r2SCAN+rVV10 run on organosilica glass (SiCOH) with equimolar CH3 and Si (model composition Si22C22O33H66), reaction Si-CH3 + H2S → Si-SH + CH4 of one molecule with one Si-CH3 bond, bond length 1.84 Å at one typical site, attacked Si: O 1.62, 1.63, 1.63 Å, C 1.84 Å, leaving C neighbours 3 H and 1 Si, angles with the bond 111°, 111°, 111° (remark: not checked against measurements; the glass is a bond-switching model) finished: energy of the molecule beside the bond before it reacts (relative to the free gas and the empty glass) = -0.26 eV
PBE0-D3(BJ) on r2SCAN+rVV10 geometries run on amorphous phase of Ta3N5, reaction Ta-N + H2 → Ta-H + H-N of one molecule with one Ta-N bond, one representative bond of length 2.01 Å between the attacked Ta (bound to 6 N) and the departing N (bound to 4 Ta, at 87°, 94° and 152° to the bond) (remark: not checked against measurements; a learned potential made the glass; the search is unsure in glasses with a metal) finished: energy of the molecule beside the bond before it reacts (relative to the free gas and the empty glass) = 0.21 eV
rev-vdW-DF2 on r2SCAN+rVV10 geometries run on amorphous SiOCN with 11 at.% H (Si40O40N18C10H14 model), reaction Si-O + CH3OH → Si-OCH3 + H-O of one molecule with one Si-O bond, scission of a representative 1.62 Å bond, with 2 O and 2 N around the attacked silicon and 2 Si subtending 130° at the leaving oxygen (remark: not checked against measurements; the glass is a bond-switching model) finished: energy of the molecule beside the bond before it reacts (relative to the free gas and the empty glass) = -0.04 eV
PBE0-D3(BJ) on r2SCAN+rVV10 geometries run on BPSG (Si28B6P4O75 model, Si:B:P = 14:3:2), reaction P-O + CH3OH → P-OCH3 + H-O of one molecule with one P-O bond, attack at P 4-fold coordinated by O, leaving O linked to 1 P and 1 Si with a 151° bond angle, one 1.57 Å bond chosen for low product energy (remark: not checked against measurements; the glass is a bond-switching model) finished: energy of the molecule beside the bond before it reacts (relative to the free gas and the empty glass) = -0.56 eV